When CsMnInCl6 (P312) is calculated with PET-OMat-S (machine-learned potential), the K_0 is 15 GPa. When a Vac_{O}^0 center (4-fold site) in CaFeGaO4 (Cmcm, #63) (supercell size: 28 atoms, reference: pure elements) is calculated with r2SCAN+rVV10 (remark: doubtful: it includes the strain energy of another functional's geometry), the formation energy is 5.1 eV. We ran HSEsol on a C_{B} center (3-fold site) in MgCrFe2B4 (Pmmm, #47) (1 out of 16) and found that its average DOS within approximately ±0.4 eV of the Fermi level is 0.201 states/eV per atom, its spin polarization around the Fermi energy is -19.38 %, its net magnetic moment of the simulation cell (spin only) is 25.98 μ_B and its largest local spin magnetic moment μ_spin is 2.494 μ_B. We ran HSE06 on a Fe_{Pt} center in PtAuAgZn (P4mm, #99) (1 out of 8) and found that its substitutional energy is 0.7 eV. We ran r2SCAN on AgCuAlGaSe2Te2 (C2, #5) and found that its V/N is 26 Å3/atom. We ran PBEsol on a neutral Ir-on-Al antisite (next to 3 Al and 3 Ir) in Ca2Ir2Al3 (C2/m) (28-atom cell, from the pure elements) and found that its formation energy is 1.5 eV. When a neutral Ir-on-Pt antisite in Ir7Pt (Fm-3m) (32-atom cell, Ir-rich) is calculated with HSE06 (remark: doubtful: it includes the strain energy of another functional's geometry), the formation energy is -0.2 eV. When a Bi_{Sn} center in ScFe2SnO6 (R3, #146) (1 out of 4) is calculated with r2SCAN, the unit-cell parameter a is 5.280 Å, the lattice parameter c is 14.00 Å, the average distance from the impurity site to the 6 nearest atoms is 2.310 Å and the atomic volume change ΔΩ/Ω_0 is 1.104 %. When La5Ag3 (P4/mmm, #123) is calculated with r2SCAN, the average DOS within approximately ±0.4 eV of the Fermi level is 1.162 states/eV per atom. When a (001) slab of Pb2SeO4F2 (C2/c, #15) (slab thickness = 8.3 Å) is calculated with r2SCAN, the surface energy per unit area is 0.3 J/m^2. When VPt2S4Te2 (C2/m, #12) is calculated with HSE06+D3(BJ) (remark: doubtful), the average DOS within approximately ±0.2 eV of the Fermi level is 0.202 states/eV per atom and the spin polarization around the Fermi energy is 21.41 %. We ran GAM on a (110) slab of Nb5Cu (P4/mmm, #123) (slab thickness = 9.3 Å) (remark: doubtful: it includes the strain energy of another functional's geometry) and found that its surface energy per unit area is 2.6 J/m^2. We ran PBEsol+DMFT on MnFeCoPd (P4mm, #99) and found that its largest screened d-shell local moment in the paramagnetic phase is 3.379 μ_B and its largest instantaneous d-electron local moment is 3.580 μ_B. We ran PBEsol on a Re_{Cd} center in wurtzite cadmium sulfide (1 out of 18) (remark: doubtful) and found that its substitutional energy is 4.2 eV. When a (110) slab of La4CuZn (P4/mmm, #123) (slab thickness = 5.2 Å) is calculated with HSE12 (remark: doubtful: it includes the strain energy of another functional's geometry), the surface energy per unit area is 0.8 J/m^2. When a (10-10) slab of NbMn2 (P6_3/mmc, #194) (slab thickness = 12.4 Å) is calculated with HSE06, the average DOS within approximately ±0.2 eV of the Fermi level is 0.794 states/eV per atom. When a neutral Zn interstitial in Ca3Au4Zn2In2 (P-3m1) (33-atom cell, from the pure elements) is calculated with r2SCAN+SOC (remark: doubtful: it includes the strain energy of another functional's geometry), the formation energy is 0.2 eV. We ran r2SCAN+D3(BJ)-ATM on Sc4SbS3 (P6_3/mmc, #194) and found that its average DOS within approximately ±0.4 eV of the Fermi level is 0.464 states/eV per atom. We ran PBEsol on Sr3IrN3 (P6_3/m, #176) and found that its V/N is 19 Å3/atom. We ran r2SCAN on a Cu_{Zn}^0 center in Mg3Cu2Zn2P4 (P-3m1, #164) (supercell size: 33 atoms, reference: pure elements) and found that its formation energy is 0.0 eV. When PbGeSi3 (Imm2, #44) is calculated with r2SCAN, the ΔE_f is 0.2 eV atom⁻¹. When CaPdAuGa2 (P4/nmm, #129) is calculated with r2SCAN, the ΔE_f is -0.7 eV atom⁻¹. We ran WC on a (001) slab of MoSi2-type OsAl2 (slab thickness = 8.3 Å) and found that its electron work function is 3.2 eV. When a Vac_{Ni}^0 center (site 2 of 2) in cesium nickel fluoride (R3m, #160) (30-atom supercell) is calculated with r2SCAN+rVV10, the net magnetic moment of the simulation cell (spin only) is 4 μ_B and the largest local spin magnetic moment μ_spin is 2.121 μ_B.